According to PET-OMAD-S (machine-learned potential), intermetallic LiMgPdSn (F-43m) has a longitudinal wave speed c$_{L}$ in a polycrystal of 4.386 km s⁻¹, a polycrystalline shear wave velocity of 2.323 km s⁻¹ and a Debye temperature from elastic wave velocities of 303.2 K.